Calculated properties

r2SCAN meta-GGA gives an O atom (bonded to 3 In and 1 Zn; 3.61 Å from the defect) at interstitial H (charge +1; as a hydroxyl; nearest metals Zn at 2.4 Å, In at 2.5 Å, In at 2.6 Å, In at 2.7 Å and In at 2.7 Å) in amorphous In-Ga-Zn-O (In:Ga:Zn = 4:1:1) (remark: such values missed their lab check; a learned potential made the glass) a C_Q(¹⁷O) of -2.93 MHz and an asymmetry parameter of the nuclear quadrupole interaction of 0.81.

HSE06-D3(BJ)//r2SCAN+rVV10 with a CCSD(T) cluster correction predicts that the reaction AsH3(g) → AsH2* + H* (dissociative adsorption) at the two atoms of one dimer (bare Si and bare Si) on otherwise Cl-covered Si(001)-2×1 (2.36 nm² cell) (remark: not checked against measurements) has a pre-reaction adsorption energy, negative when bound of -1.21 eV and an E_rxn (product vs. separated reactants) of -2.69 eV.

HSE06+D3(BJ)//r2SCAN+rVV10 predicts that a 2-atom Pt cluster on monolayer 1T-HfS2 (lowest form found, including any reaction with the surface) (remark: the same calculation in r2SCAN+rVV10 missed its lab check; it reacts with the surface, and a lower structure may well be missing) has an E_b/n relative to isolated adatoms (positive = attractive) of 0.05 eV and a binding energy per atom relative to free atoms (positive = bound) of 4.53 eV.

r2SCAN on r2SCAN+rVV10 geometries predicts that intact adsorbed SiMe3(NHSiMe3) on amorphous InGaZnO4 with 6.9 OH per nm² (coverage 0.86 per nm²) (remark: one small patch, and a learned potential made the glass; the surface is metastable, as it has a lower form) has an adsorbate-induced VL shift vs. the surface before adsorption of -0.33 eV.

scalar-relativistic r2SCAN predicts that an isolated pair of neutral Al and Kr atoms (lowest electronic state found, spin-unrestricted) has an expectation value of the total spin-squared operator S² at r = 1.8 Å of 0.77, an expectation value of the total spin-squared operator S² at r = 2 Å of 0.77, an expectation value of the total spin-squared operator S² at r = 2.2 Å of 0.77, an expectation value of the total spin-squared operator S² at r = 2.4 Å of 0.77, an expectation value of the total spin-squared operator S² at r = 2.6 Å of 0.76 and an expectation value of the total spin-squared operator S² at r = 2.8 Å of 0.76.

transition-state theory on CCSD(T)//PBE0-D3(BJ) gives the gas-phase reaction ZrCl3(NEtMe) → ZrCl3(NHMe) + C2H4 (remark: not checked against measurements) a log10 k∞ (s⁻¹) at 200 °C of -20.8, a log10 k∞ (s⁻¹) at 300 °C of -14.8 and a log10 k∞ (s⁻¹) at 400 °C of -10.5.

B3LYP-D4/C-PCM with 12 explicit outer waters gives the aqueous [Al(C5H7O2)(OH)(H2O)3]⁺ ion (octahedral, singlet, ligand bound by 2 carbonyl O; ligand, in any protonation state: acetylacetonate) a mean bond length from Al to the ligand's carbonyl O of 1.893 Å, an average Al–OH bond length of 1.831 Å, a mean Al–O(aqua) distance of 1.950 Å, a number of H-bonds donated to outer-shell waters of 6 and a hydrogen-bond number N_HB (donor: outer waters, acceptor: solute) of 4.

r2SCAN+rVV10 predicts that a surface O atom (bonded to H and Si, and to Zr of the adsorbate; 0.3 Å below the adsorbate-free surface's top heavy atom) beside intact adsorbed ZrCl4 on α-cristobalite SiO2(101) with 4.9 single silanols per nm² (coverage 0.61 per nm²) has a r(O-H) of 0.97 Å, a r(O-Si) of 1.66 Å and an interatomic distance of the O-Zr bond (substrate to adsorbate) of 2.52 Å.